Calculated properties

According to PBEsol, In3GaAl2Sb6 (P-4m2) (+2% biaxial strain in the (001) plane) has a min. optical phonon freq. at Γ (imag. as negative) of 34.57 cm^-1.
According to PBE, a two-dimensional (2D) nanosheet of PbCl2 (biaxially strained in plane by +1.5%) has a min. optical phonon freq. at Γ (imag. as negative) of 70.39 cm^-1.
At the vdW-DF-cx level, orthorhombic CaBr2 (-2.4% (100) biaxial strain) shows a min. optical phonon freq. at Γ (imag. as negative) of 31.93 cm^-1.
According to PET-OMat-S (machine-learned potential), Zn3SeTe2 (P3m1) has a min. optical phonon freq. at Γ (imag. as negative) of 34.79 cm^-1.